DFT results

1. InGaZnO4 (amorphous, low density, 5.24 g/cm³), O atom (bonded to 2 Ga and 1 Zn; 3.11 Å from the defect) at an O vacancy holding one H (charge +1; as H on metal; the missing O was bonded to 2 In, 1 Ga and 1 Zn; nearest metals Ga at 1.8 Å, Zn at 2.0 Å, In at 2.5 Å, In at 3.1 Å and In at 3.7 Å): r2SCAN meta-GGA (remark: not checked against measurements; a learned potential made the glass; without the cell's charged background, about 0.2 eV higher per unit of positive charge; with the core hole its sign may differ) initial-state O 1s binding energy relative to the average for oxygen in the defect-free film -0.20 eV, initial-state chemical shift of the O 1s XPS binding energy from the same atom's defect-free value -0.37 eV